{"compound": "Zr3Sb4", "space_group": "I4/mmm", "method": "DFT (PBEsol)", "bulk modulus [GPa]": 85}
{"compound": "BeZnCd2SeTe3", "space_group": "Cm", "method": "r2SCAN meta-GGA", "average volume per atom [Å³ per atom]": 28.6}
{"compound": "Rh3Ge2", "space_group": "P-3m1", "system": "neutral H interstitial defect (H_i), 30-atom supercell", "method": "SG4", "electronic density of states near the Fermi level (within about 0.4 eV) [states/eV per atom]": 0.275}
{"compound": "TiIr4Al5", "space_group": "P4/mmm", "method": "MACE-MPA-0 (machine-learned potential)", "average volume per atom [Å³ per atom]": 14.1}